According to PBEsol, ordered BeS0.5Se0.5 (I-42d, no. 122) has an elastic constant C13 of 60.20 GPa, an elastic constant C33 of 144.1 GPa, an elastic constant C44 of 73.95 GPa, a Poisson's ratio (Hill average) of 0.227, a longitudinal speed of sound in a polycrystal of 6.955 km/s and a transverse speed of sound in a polycrystal of 4.135 km/s.
According to SevenNet-l3i5 (machine-learned potential), chalcopyrite cadmium germanium arsenide has a volume of 26.4 Å³ per atom.